Simulation summary

## Y5AuSe4 (space group I4/m, #87)
vdW-DF2 results
DOS near EF (about ±0.4 eV): 0.548 states/eV per atom

## CsLiCdO2(010) (space group P-1, #2), thickness t = 11.2 Å
GGA-PBEsol results
electron affinity χ: 2.38 eV

## Ti2VGe6 (space group C222, #21), neutral vacancy on the Ti sublattice (v_Ti), supercell of 36 atoms
DFT-LDA results
DOS near EF (about ±0.4 eV): 0.472 states/eV per atom

## Cs2HgF4 (space group I4/mmm), Rb substituting for Cs, 10% Rb
HSE06 hybrid DFT results
a: 4.685 Å
c lattice constant: 14.50 Å
⟨d⟩ from the doped site to its 9 NNs: 3.141 Å
relative change in volume per atom: -0.616 %

## TiMoC (space group R3m, #160), C-site S (S_C) (site 2 of 2), site fraction 1/8
WC results
remark: doubtful: it includes the strain energy of another functional's geometry
energy of substitution: 0.48 eV

## LaLu2TaO7 (space group Cmcm, #63), Ta-site Nb (Nb_Ta), site fraction 1/4
r2SCAN+D3(BJ) results
energy of substitution: 0.81 eV

## CoPtSi (space group F-43m), (110) surface, 9.6 Å film
r2SCAN meta-GGA results
DOS near EF (about ±0.2 eV): 0.610 states/eV per atom

## Zr3Ta2WC6 (space group P1, #1), neutral C interstitial (C_i), supercell of 36 atoms
N12 results
DOS near EF (about ±0.4 eV): 0.291 states/eV per atom

## orthorhombic VIr(100), thickness t = 5.8 Å
r2SCAN meta-GGA results
DOS near EF (about ±0.2 eV): 0.994 states/eV per atom

## Zr3Pd5 (space group P4/mmm, #123)
HISS results
DOS near EF (about ±0.4 eV): 0.395 states/eV per atom

## Ti5MoSe8 (space group P1), far pair
GFN1-xTB (tight binding) results
DOS near EF (about ±0.4 eV): 2.292 states/eV per atom

## Ga7P3As4 (space group Imm2), neutral P-on-As antisite (site 1 of 4), 28-atom cell
HSE06 hybrid DFT results
calculated maximum bandgap in the neighbourhood of the Fermi energy: 1.915 eV
calculated E_LUMO − E_HOMO: 1.915 eV

## Nb2C, (010)-oriented film, thickness ~8 Å, Zr replacing the outermost Nb atoms
N12 results
WF: 2.68 eV

## Ra2VNbO6 (space group Fm-3m), neutral O vacancy, 30-atom cell
r2SCAN-L results
remark: not the ground state
DOS near EF (about ±0.4 eV): 0.243 states/eV per atom
spin polarization ratio near the Fermi energy: 88.26 %
total magnetization of the cell: 8 Bohr magnetons
maximum spin magnetic moment on a single atom: 2.082 Bohr magnetons

## antiperovskite Mn4N
r2SCAN meta-GGA results
a: 3.990 Å
density ρ: 6.112 g cm⁻³
mean nearest-neighbour distance: 2.160 Å
mean Mn–neighbor distance (2 nearest neighbors): 2.201 Å
measured: a = 3.865 Å (ε, cubic perovskite type), density 6.789 g/cm³ (X-ray density)

## Li2RaGeTeSe3 (space group Cm, #8)
MS0 results
me*: 0.42 m0